Calculated properties

| Crystal | Case | Functional | Remark | pre-reaction adsorption energy (negative = favorable) [eV] | Energy of the adsorbed products relative to the separated reactants [eV] |
|---|---|---|---|---|---|
| clean (0001) face of beta-Si₃N₄ | etch step *Si + *NH2 + HBr(g) → *Si-Br + NH3(g) (HBr turning NH2 into NH3; once the site has reacted with 2 HBr), in-plane cell area of 1.50 nm² | r2SCAN+rVV10 | not checked against measurements; the surface is metastable, as it has a lower form | -0.86 | -2.17 |